Calculated properties

Formula & Symmetry & Case & Method & Remark & Result \\
\hline
amorphous In-Ga-O with In:Ga = 1:5 & - & Ga atom (bonded to 5 O at 1.86 to 2.06 Å), defect-free, quenched sample 6 & HSE06 on r2SCAN geometries & such values missed their lab check; a learned potential made the glass & ⁷¹Ga quadrupole coupling constant (C_Q) 10.8 MHz \\
ordered Hf$_{0.5}$Zr$_{0.5}$O$_{2}$ & Pc & defect pair of Al replacing Hf and H at an interstitial site, polar orthorhombic phase, Hf and Zr in alternate (001) planes, charge -1, spin 1/2, about C1 symmetry, nucleus: Zr with 7 O at 2.04 to 2.31 Å, 3.55 Å from the atom with the most spin & r2SCAN on HSE06 geometries & not checked against measurements; this charge is never the stable one & e²qQ/h (⁹¹Zr) 21.0 MHz \\